compound & symmetry & theory & volume [Å³ per atom] \\
\hline
LaYSeS & R3m & r²SCAN & 25 \\